DFT results

Within PBEsol on HSE06 geometries, a Ti–Li defect pair (Ti_Hf–Liᵢ) in monoclinic HfO₂ (charge -1, spin 1, about C1 symmetry, nucleus: Ti with 7 O at 2.09 to 2.38 Å and 1 Li at 2.31 Å, part of the defect and with the most spin) is found to have a N↑ − N↓ in the atom's Voronoi cell of 1.367 electrons. An In–Ni defect pair (In_Si–Niᵢ) in Si (charge 0, spin 1/2, about Cs symmetry, nucleus: Si with 3 Si at 2.33 to 2.35 Å, 1 Ni at 2.35 Å and 1 In at 2.68 Å, 2.35 Å from the atom with the most spin, mean of 2 alike) was studied in DD-PBE0 on HSE06 geometries, where its N↑ − N↓ in the atom's Voronoi cell equals 0.101 electrons. Within DD-PBE0 on HSE06 geometries, a Pd atom occupying an Al lattice site (Pd_Al) in AlN (charge -1, spin 1, about Cs symmetry, nucleus: Pd with 4 N at 2.13 to 2.16 Å, part of the defect and with the most spin) is found to have a N↑ − N↓ in the atom's Voronoi cell of 1.162 electrons. Within r2SCAN on HSE06 geometries, B on C's site next to Ge on Si's site in 4H-SiC (P63mc) (4H polytype, charge 0, spin 1/2, on the hexagonal site of Si and the quasi-cubic site of C, about C1 symmetry, nucleus: C with 3 Si at 1.88 to 1.89 Å and 1 Ge at 1.99 Å, 3.16 Å from the atom with the most spin) is found to have a N↑ − N↓ in the atom's Voronoi cell of 0.110 electrons. Within r2SCAN on HSE06 geometries, a F–N defect pair (F_O–N_O) in ordered Hf₀.₅Zr₀.₅O₂ (No. 7) (polar orthorhombic phase, Hf and Zr in alternate (001) planes, charge -1, spin 1/2, on the O site with 1 Hf and 2 Zr at a mean 2.11 Å and the O site with 2 Hf and 2 Zr at a mean 2.19 Å, about C1 symmetry, nucleus: Hf with 7 O at 2.05 to 2.26 Å, 3.24 Å from the atom with the most spin) is found to have a N↑ − N↓ in the atom's Voronoi cell of 0.079 electrons. La on Hf's site next to Ti on Hf's site in HfSiO4 (I41/amd) (charge +1, spin 1, about C1 symmetry, nucleus: Ti with 7 O at 1.91 to 2.10 Å, part of the defect, 3.03 Å from the atom with the most spin) was studied in PBEsol on HSE06 geometries, where its N↑ − N↓ in the atom's Voronoi cell equals -0.003 electrons. A Ta interstitial (Taᵢ) in α-Al₂O₃ (charge +1, spin 1, about S6 symmetry, nucleus: Ta with 6 O at 2.15 Å and 2 Al at 2.30 Å, part of the defect and with the most spin) was studied in r2SCAN on HSE06 geometries, where its N↑ − N↓ in the atom's Voronoi cell equals 1.312 electrons. Ta on Ga's site in zinc-blende GaAs (F-43m) (charge 0, spin 1, about Td symmetry, nucleus: Ga with 4 As at 2.45 to 2.46 Å, 4.04 Å from the atom with the most spin, mean of 12 alike) was studied in r2SCAN on HSE06 geometries, where its N↑ − N↓ in the atom's Voronoi cell equals 0.023 electrons. Within PBEsol on HSE06 geometries, an Ag atom occupying a Ga lattice site (Ag_Ga) in GaN (charge -1, spin 1/2, about C3v symmetry, nucleus: Ag with 4 N at 2.14 to 2.20 Å, part of the defect, 2.14 Å from the atom with the most spin) is found to have a N↑ − N↓ in the atom's Voronoi cell of 0.291 electrons. A Hf atom occupying a Ga lattice site (Hf_Ga) in GaP (charge 0, spin 1/2, about D2 symmetry, nucleus: Ga with 4 P at 2.35 to 2.37 Å, 3.92 Å from the atom with the most spin, mean of 4 alike) was studied in DD-PBE0 on HSE06 geometries, where its N↑ − N↓ in the atom's Voronoi cell equals 0.022 electrons. Within PBEsol on HSE06 geometries, an In–N defect pair (In_Sn–N_O) in rutile O₂Sn (charge +3, spin 1/2, about C1 symmetry, nucleus: Sn with 6 O at 2.02 to 2.24 Å, 3.1 Å from the atom with the most spin) is found to have a N↑ − N↓ in the atom's Voronoi cell of 0.011 electrons. Y on Zr's site in monoclinic ZrO2 (P21/c) (charge +1, spin 1, about C1 symmetry, nucleus: Y with 7 O at 2.17 to 2.37 Å, part of the defect, 2.37 Å from the atom with the most spin) was studied in r2SCAN on HSE06 geometries (remark: a lower, rearranged state exists), where its N↑ − N↓ in the atom's Voronoi cell equals -0.007 electrons. An Ir atom occupying an In lattice site (Ir_In) in cubic In₂O₃ (charge +1, spin 1/2, on the In site with 6 O at a mean 2.18 Å, about Ci symmetry, nucleus: Ir with 6 O at 2.00 to 2.06 Å, part of the defect and with the most spin) was studied in r2SCAN on HSE06 geometries, where its N↑ − N↓ in the atom's Voronoi cell equals 0.685 electrons. Within r2SCAN on HSE06 geometries, a N–Si defect pair (N_C–Si_C) in diamond (C) (charge 0, spin 1/2, about Cs symmetry, nucleus: C with 4 C at 1.53 to 1.55 Å, 2.34 Å from the atom with the most spin, mean of 2 alike) is found to have a N↑ − N↓ in the atom's Voronoi cell of 0.032 electrons. Within r2SCAN on HSE06 geometries, Ge on La's site in hexagonal La2O3 (P-3m1) (charge 0, spin 1/2, about C3v symmetry, nucleus: La with 7 O at 2.36 to 2.76 Å, 3.91 Å from the atom with the most spin, mean of 6 alike) (remark: this charge is never the stable one) is found to have a N↑ − N↓ in the atom's Voronoi cell of 0.005 electrons. Within r2SCAN on HSE06 geometries, the Ga–vacancy pair (Ga_Ge–V_Ge) in Ge (at the measured lattice, charge 0, spin 1/2, about Cs symmetry, nucleus: Ge with 4 Ge at 2.45 to 2.47 Å, 4.15 Å from the atom with the most spin) (remark: sensitive to the k-mesh) is found to have a N↑ − N↓ in the atom's Voronoi cell of 0.034 electrons.